First-principles data

* a regular Si-Si bond with added H and OH near the interface of SiO2 on Si0.5Ge0.5(001) strained to Si, 1.6 Å into the Si0.5Ge0.5 from interface 1: TASK (remark: one site in one model; shallow levels aren't counted; a lower structure may be missing; its depth differs with its charge) stable charge across the gap of Si0.5Ge0.5 0.00 e